Computed values

Within WC, α′-InAg3 (+1% [111] uniaxial strain, lateral dimensions fixed) is found to have a density of states within about 0.2 eV of the Fermi level of 0.301 states/eV per atom and a mean Fermi velocity of 12.15 10⁵ m/s.
Within optB88-vdW, ZnNiTi4 (space group P4/mmm, tetragonal) is found to have a density of states within about 0.2 eV of the Fermi level of 0.867 states/eV per atom.
TiHfZr2 (space group P4/mmm) (on the lattice of ScHfZr2) was studied in PBEsol+SOC, where its density of states within about 0.2 eV of the Fermi level equals 1.710 states/eV per atom and its mean Fermi velocity equals 3.455 10⁵ m/s.
Within DFT-PBEsol, trigonal barium disilicide (space group P-3m1, trigonal) (2 GPa) is found to have a density of states within about 0.2 eV of the Fermi level of 0.384 states/eV per atom, a Drude plasma energy (mean over directions) of 4.245 eV, a Drude plasma energy (in the basal plane) of 4.564 eV, a Drude plasma energy (along c) of 3.520 eV, a resistivity times mean free path, ρλ (mean over directions) of 19.07 10⁻¹⁶ Ω m² and a resistivity times mean free path, ρλ (in the basal plane) of 17.12 10⁻¹⁶ Ω m².
Within r²SCAN+SOC, ZrVB4 (space group Immm) (on the lattice of TaVB4) is found to have a density of states within about 0.2 eV of the Fermi level of 0.307 states/eV per atom.
CuNiLaSi2 (space group I-4m2, tetragonal) (with the lattice vectors of ZrNiCuSi2) was studied in r²SCAN+rVV10, where its density of states within about 0.2 eV of the Fermi level equals 0.542 states/eV per atom.
Within rev-vdW-DF2, KNa2Hg3SbP (space group R3m) (on the lattice of KNa2Au3SbP) is found to have a density of states within about 0.2 eV of the Fermi level of 0.630 states/eV per atom.
Within MS0, dicalcium cuprate (space group Immm, orthorhombic) (biaxially strained by -2% in the (100) plane) is found to have a density of states within about 0.2 eV of the Fermi level of 0.110 states/eV per atom.
GaCu3Hf2 (space group R-3m, rhombohedral) was studied in r²SCAN+D3(BJ)-ATM, where its density of states within about 0.2 eV of the Fermi level equals 0.713 states/eV per atom, its spin polarisation near the Fermi level equals 32.07 % and its largest spin moment on one atom equals 0.656 μB.
CuYP2 (space group I-4m2, tetragonal) was studied in r²SCAN-L, where its density of states within about 0.2 eV of the Fermi level equals 0.230 states/eV per atom and its mean Fermi velocity equals 4.513 10⁵ m/s.
Ga2InSe2 (space group Cm, monoclinic) (with the lattice vectors of InGa2Te2) was studied in SG4, where its density of states within about 0.2 eV of the Fermi level equals 0.308 states/eV per atom.
Within DFT (LDA), PdCeP (space group P63/mmc, hexagonal) is found to have a density of states within about 0.2 eV of the Fermi level of 2.772 states/eV per atom, a spin polarisation near the Fermi level of 64.25 % and a largest spin moment on one atom of 0.658 μB.
Within DFT-PBEsol, NbRh4Al5 (space group P4/mmm) (on the lattice of NbNi4Al5) is found to have a density of states within about 0.2 eV of the Fermi level of 0.279 states/eV per atom.
Within vdW-DF3-opt2, Ta4Au (space group I4/m) (+2% biaxial strain in the (110) plane) is found to have a density of states within about 0.2 eV of the Fermi level of 0.879 states/eV per atom, an energy relative to the unstrained cell of 10.67 meV/atom and a mean in-plane stress, positive in tension of 4.887 GPa.
antiperovskite CuCo3N was studied in LAK, where its density of states within about 0.2 eV of the Fermi level equals 0.282 states/eV per atom, its spin polarisation near the Fermi level equals -67.68 % and its largest spin moment on one atom equals 1.829 μB.
InGa2SbN4 (space group R3m) was studied in DFT-PBEsol, where its density of states within about 0.2 eV of the Fermi level equals 0.405 states/eV per atom.
Within DFT (LDA), Ta2Fe (space group P-3m1) (at 2.5 GPa) is found to have a density of states within about 0.2 eV of the Fermi level of 0.806 states/eV per atom.
AuIr3Sr2 (space group R-3m, rhombohedral) was studied in DFT-PBEsol, where its density of states within about 0.2 eV of the Fermi level equals 0.925 states/eV per atom, its shear modulus (Hill average) equals 55.19 GPa, its Young's modulus (Hill average) equals 147.0 GPa, its elastic constant C11 equals 226.9 GPa, its elastic constant C12 equals 138.3 GPa and its elastic constant C13 equals 91.72 GPa.
Within DFT-r2SCAN, Si4GeC3 (space group P-43m) (+0.8% biaxial strain in the (001) plane) is found to have a density of states within about 0.2 eV of the Fermi level of 0.108 states/eV per atom, an energy relative to the unstrained cell of 1.617 meV/atom and a mean in-plane stress, positive in tension of 2.536 GPa.
Within LDA+SOC, BaYAu2 (space group P4/mmm) (on the lattice of BaCaAu2) (remark: doubtful) is found to have a density of states within about 0.2 eV of the Fermi level of 0.748 states/eV per atom and a mean Fermi velocity of 4.587 10⁵ m/s.
Ni2TaTi3 (space group Fmm2, orthorhombic) was studied in DFT-HSE06, where its density of states within about 0.2 eV of the Fermi level equals 0.766 states/eV per atom.
Within rev-vdW-DF2, Ag2ZnAsS4 (space group I-42m) (on the lattice of Cu2ZnAsS4) is found to have a density of states within about 0.2 eV of the Fermi level of 0.276 states/eV per atom.
Within DFT-r2SCAN, Co4IrMn (space group F-43m, cubic) is found to have a density of states within about 0.2 eV of the Fermi level of 0.683 states/eV per atom and a largest spin moment on one atom of 3.771 μB.
MoNb2Ti (space group F-43m, cubic) was studied in rSCAN, where its density of states within about 0.2 eV of the Fermi level equals 1.462 states/eV per atom and its mean Fermi velocity equals 4.540 10⁵ m/s.
ZrTiV2Si2 (space group P4mm) was studied in r²SCAN-L, where its density of states within about 0.2 eV of the Fermi level equals 0.515 states/eV per atom.
Al2AgV (space group P4/mmm, tetragonal) was studied in AM05, where its density of states within about 0.2 eV of the Fermi level equals 0.406 states/eV per atom.
V2NbN (space group C2/m, monoclinic) was studied in DFT-r2SCAN, where its density of states within about 0.2 eV of the Fermi level equals 0.545 states/eV per atom, its mean Fermi velocity equals 3.339 10⁵ m/s, its Drude plasma energy (mean over directions) equals 4.006 eV and its resistivity times mean free path, ρλ (mean over directions) equals 12.76 10⁻¹⁶ Ω m².
Within DFT-HSE06, Ta3Nb2 (space group C2/m, monoclinic) is found to have a density of states within about 0.2 eV of the Fermi level of 1.100 states/eV per atom.
Within HSE12s, InCaSr2O (space group P4/mmm, tetragonal) (remark: doubtful) is found to have a density of states within about 0.2 eV of the Fermi level of 0.333 states/eV per atom.
Mg5InZn (space group P4/mmm) was studied in DFT-HSE06 (remark: doubtful: the k-mesh, or the interpolation on it, may be too coarse), where its density of states within about 0.2 eV of the Fermi level equals 0.332 states/eV per atom.
ZnNiPtAl (space group I-4m2, tetragonal) was studied in AM05, where its density of states within about 0.2 eV of the Fermi level equals 0.313 states/eV per atom and its mean Fermi velocity equals 7.629 10⁵ m/s.
Al2AgBa (space group R-3m, rhombohedral) was studied in HSE12s, where its density of states within about 0.2 eV of the Fermi level equals 0.668 states/eV per atom and its mean Fermi velocity equals 4.617 10⁵ m/s.